Computed values

| Crystal | Space group | Case | Method | Remark | γ_surf [J/m²] |
|---|---|---|---|---|---|
| NbWMo2C2 | P21, no. 4 | (001) surface, 12.1 Å film | r2SCAN+D3(BJ) | doubtful: it includes the strain energy of another functional's geometry | 3.75 |